## adsorbate-free Cu (111) facet, surface Cu atom (bonded to 9 Cu, and to Ru of the adsorbate; level with the adsorbate-free surface's top heavy atom) beside intact adsorbed RuCpEt(CO)2, adsorbate coverage of 1.14 per nm²
r2SCAN+rVV10 results
shortest Cu–Cu bond length: 2.50 Å
maximum bond distance r_max(Cu–Cu): 2.53 Å
Cu–Ru(ads) bond length: 3.01 Å